Calculations on a Zn atom (bonded to 3 O at 1.83 to 2.06 Å) in low-density amorphous structure of InGaZnO₄ at 4.75 grams per cubic centimetre (sample 6, generated by quenching, no defect introduced) with LAK on r2SCAN geometries (remark: such values missed their lab check; a learned potential made the glass; the sign means little, as η is near 1) yield a ⁶⁷Zn quadrupole coupling constant (C_Q) of -42.5 MHz.

With r²SCAN, we obtain for a Zn atom (bonded to 4 O; 3.99 Å from the defect) at an O vacancy holding two H (charge 0; as two H on metals; the missing O was bonded to 1 In and 3 Zn; nearest metals Zn at 2.1 Å, Zn at 2.1 Å, Zn at 2.3 Å, In at 2.3 Å and Zn at 3.2 Å) in In-Zn-O in the amorphous phase (In:Zn at. ratio 1:3) (remark: such values missed their lab check; a learned potential made the glass) a ⁶⁷Zn quadrupole coupling constant (C_Q) of -16.9 MHz and an EFG asymmetry parameter η of 0.78.

With r²SCAN, we obtain for a Zn atom (bonded to 5 O; 2.26 Å from the defect) at interstitial H (charge +1; as a hydroxyl; nearest metals Zn at 2.3 Å, Zn at 2.4 Å, Zn at 2.4 Å, In at 2.5 Å and Ga at 3.0 Å) in In-Ga-Zn oxide (amorphous, 4:2:3 metal atomic ratio) (remark: such values missed their lab check; a learned potential made the glass) a ⁶⁷Zn quadrupole coupling constant (C_Q) of 10.0 MHz and an EFG asymmetry parameter η of 0.71.

With HSE06 on r2SCAN geometries, we obtain for a Zn atom (bonded to 4 O; to 5 O without the defect; 3.67 Å from the defect) at an O vacancy (charge 0; the missing O was bonded to 1 In, 1 Ga and 2 Zn; nearest metals Ga at 1.5 Å, In at 2.0 Å, Zn at 2.1 Å, Zn at 2.8 Å and Zn at 2.9 Å) in In-Ga-Zn oxide (amorphous, 5:1:6 metal atomic ratio) (remark: such values missed their lab check; a learned potential made the glass) a ⁶⁷Zn quadrupole coupling constant (C_Q) of 18.6 MHz.

Calculations on a Zn atom (bonded to 4 O at 1.93 to 2.06 Å) (the lower in coupling of 2 such) in amorphous Ga-Zn oxide (Ga:Zn = 1:5) (defect-free, quenched sample 1) with r²SCAN (remark: such values missed their lab check; a learned potential made the glass) yield a ⁶⁷Zn quadrupole coupling constant (C_Q) of -14.9 MHz and an EFG asymmetry parameter η of 0.40.

Calculations on a Zn atom (bonded to 4 O; 3.65 Å from the defect) at an O vacancy holding one H (charge +1; as H on metal; the missing O was bonded to 3 In and 1 Zn; nearest metals Zn at 2.1 Å, In at 2.1 Å, In at 2.6 Å, In at 3.1 Å and In at 3.2 Å) in In-Zn-O in the amorphous phase (In:Zn at. ratio 1:2) with LAK on r2SCAN geometries (remark: such values missed their lab check; a learned potential made the glass) yield a ⁶⁷Zn quadrupole coupling constant (C_Q) of 19.5 MHz.